crystal & symmetry & method & result \\
\hline
TaHf$_2$C$_3$ & Pnma & r2SCAN & 5d-projected electron count per Hf site in the occupied bands 2.8; 5d-projected electron count per Ta site in the occupied bands 3.6; 2p-projected electron count per C site in the occupied bands 3.4; carbon 2p band centre (filled states only, Fermi level at zero) -3.86 eV \\
Tl3Ac2PuSe6 & C2/m & r2SCAN+rVV10 & 6d-projected electron count per Pu site in the occupied bands 2.0; 5f-projected electron count per Pu site in the occupied bands 5.3; centre of gravity of the occupied Pu 5f states with respect to the top of the valence band -0.55 eV; 4p-projected electron count per Se site in the occupied bands 4.5; centre of gravity of the occupied Se 4p states with respect to the top of the valence band -2.18 eV \\
SnUK$_2$Se$_4$ & P2/m & r2SCAN+rVV10 & calculated bandgap 0.67 eV \\
AlGaCa$_2$O$_5$ & Ima2 & r2SCAN & modulus of rigidity (G) 77.5 GPa; E-modulus 198 GPa; Poisson's ratio ν 0.28; crystal density 4.11 g/cm^3; B 149 GPa; universal anisotropic index 0.54 \\
TlNaCO$_3$ & C2/m & r2SCAN & r²SCAN energy gap without spin-orbit interaction 2.37 eV \\
W$_2$Ca$_3$Si$_3$O$_{12}$ & Ia$\bar{3}$d & r2SCAN+U & mean Ca Bader volume 11.4 Å³; mean W Bader volume 13.2 Å³; mean Si Bader volume 2.9 Å³; mean O Bader volume 13.6 Å³ \\
K$_2$NiF$_4$ (potassium tetrafluoronickelate) & I4/mmm & r2SCAN+U & 3p-projected electron count per K site in the occupied bands 6.0; centre of gravity of the occupied K 3p states with respect to the top of the valence band -10.69 eV; 3d-projected electron count per Ni site in the occupied bands 8.2; centre of gravity of the occupied Ni 3d states with respect to the top of the valence band -1.43 eV; 2p-projected electron count per F site in the occupied bands 5.8; centre of gravity of the occupied F 2p states with respect to the top of the valence band -2.30 eV \\
BaMoAsO6 & P312 & HSE06 & calculated direct gap E$_g$^dir 2.37 eV \\
C18H12CuKN2O2 & P-1 & HSE06 & calculated bandgap 2.29 eV \\
RhNi$_2$Te$_4$ & P$\bar{1}$ & r2SCAN & Ni 3d PDOS at E$_F$ (states/eV/Ni atom) 0.60; Rh 4d PDOS at E$_F$ (states/eV/Rh atom) 0.35; Te 5s PDOS at E$_F$ (states/eV/Te atom) 0.025; Te 5p PDOS at E$_F$ (states/eV/Te atom) 0.34 \\
ordered BaAu$_2$Sn$_{1.5}$Ge$_{0.5}$ & P$\bar{4}$m2 & r2SCAN & Ba 5d PDOS at E$_F$ (states/eV/Ba atom) 0.46; Au 5d PDOS at E$_F$ (states/eV/Au atom) 0.11; Sn 5s PDOS at E$_F$ (states/eV/Sn atom) 0.047; Sn 5p PDOS at E$_F$ (states/eV/Sn atom) 0.56; Ge 4s PDOS at E$_F$ (states/eV/Ge atom) 0.077; Ge 4p PDOS at E$_F$ (states/eV/Ge atom) 0.44 \\
CeEuAl3O7 & Cmm2 & r2SCAN+U & Al–O nearest-neighbor distance 1.73 Å; Ce–O nearest-neighbor distance 2.36 Å; Eu–O nearest-neighbor distance 2.53 Å \\
La3Au9In2 & Immm & r2SCAN & free-carrier plasma frequency 3.59 eV; RMS Fermi velocity 5.03 ×10⁵ m/s; ρ$_{0λ}$ product 20.9 ×10⁻¹⁶ Ω m²; min. plasma freq. 3.35 eV; largest principal plasma frequency 3.98 eV; resistivity–mean free path product along the best axis 17.2 ×10⁻¹⁶ Ω m² \\
CsHgCrBr6 & P312 & r2SCAN+U+rVV10 & electron mass m* in the basal (ab) plane 23 mₑ; electron m* (∥ c) 20 mₑ \\
Nb$_2$Tl$_5$Cl$_{12}$ & C2/m & r2SCAN+rVV10 & V$_{zz}$(Nb) 7.72 ×10²¹ V/m²; EFG asymmetry parameter η at the Nb site 0.46; magnitude of the Nb quadrupole coupling constant 59.7 MHz; frequency of the uppermost Nb NQR line 9.78 MHz \\
K$_2$Rb$_2$SI$_2$ & I4/mmm & r2SCAN+rVV10 & E$_{hull}$ 78 meV/atom; crystal binding energy relative to isolated atoms 2.80 eV per atom; crystal density 2.78 g/cm^3; formation energy with SOC -1.435 eV per atom \\
MgBiKI$_6$ & P312 & r2SCAN shifted to the HSE06 gap + SOC & calculated onset–gap separation (E$_{onset}$ − E$_{gap}$) 0.01 eV; direct-transition absorption onset at α = 10 × 10⁴ cm⁻¹ 2.55 eV; direct-transition absorption coefficient α(589 nm) 0.00 per μm; ideal PCE at 0.5 μm absorber thickness (direct transitions only) 14.3 % \\
Sn$_2$AgLa$_5$ & I4/mmm & r2SCAN & 400–700 nm absorption cross section per volume of a sphere in water in the small-particle limit 20 μm²/μm³; 700–1350 nm absorption cross section per volume of a sphere in water in the small-particle limit 5.2 μm²/μm³ \\
IrGe$_4$ & P3$_1$21 & r2SCAN & enthalpy of formation -0.12 eV per atom \\
AgCu$_2$NiSc$_4$ & R$\bar{3}$m & r2SCAN & mean Sc Bader volume 11.5 Å³; mean Ni Bader volume 23.2 Å³; mean Cu Bader volume 21.8 Å³; mean Ag Bader volume 25.7 Å³ \\
FrTa(PO4)2 & C2/m & r2SCAN & enthalpy of formation -2.67 eV per atom \\
Tl3WI2Cl6 & P-1 & HSE06 & calculated bandgap 0.44 eV \\
Rb$_2$CuC$_2$O$_6$ & C2/m & r2SCAN+U & total magnetic moment per atom 0.00 μB/atom \\
OsEu$_6$O$_{12}$ & R$\bar{3}$ & r2SCAN & Eu 5d PDOS at E$_F$ (states/eV/Eu atom) 0.074; Eu 4f PDOS at E$_F$ (states/eV/Eu atom) 0.97; Os 5d PDOS at E$_F$ (states/eV/Os atom) 3.06; O 2p PDOS at E$_F$ (states/eV/O atom) 0.32 \\
CuSiF$_6$·4H$_2$O & P2$_1$/c & r2SCAN+U+rVV10 & mean Cu Bader volume 9.2 Å³; mean H Bader volume 1.6 Å³; mean Si Bader volume 2.3 Å³; mean O Bader volume 15.5 Å³; mean F Bader volume 13.6 Å³ \\
ZnCoLa$_4$ & P2$_1$/m & r2SCAN & average volume per atom 28.7 Å³/atom \\
Ba2UBe2P4 & C2/m & r2SCAN & U atomic magnetic moment μ(U) 1.87 μB \\
RbErGeBr6 & P312 & r2SCAN+rVV10 & hole eff. mass (ab plane) 8.1 mₑ; hole effective mass along the c axis 10 mₑ \\
Cr$_2$W & Fd$\bar{3}$m & r2SCAN & elastic constant C$_{11}$ 342 GPa; elastic constant C$_{12}$ 273 GPa; elastic constant C$_{44}$ 131 GPa \\
Ag2 Cl6 Co1 Mn1 & R3 & HSE06 & largest absolute integrated magnetization in any Mn atomic sphere 4.49 μB; largest absolute integrated magnetization in any Co atomic sphere 2.68 μB \\
CrLiNaCl$_6$ & P312 & HSE06 & calculated bandgap 0.75 eV \\
Ti8Mo2Os & C2/m & r2SCAN & imaginary part of the interband dielectric function at 0.5 eV 100; imaginary part of the interband dielectric function at 0.75 eV 62; imaginary part of the interband dielectric function at 1 eV 43; imaginary part of the interband dielectric function at 1.25 eV 36; imaginary part of the interband dielectric function at 1.5 eV 30; imaginary part of the interband dielectric function at 2 eV 21 \\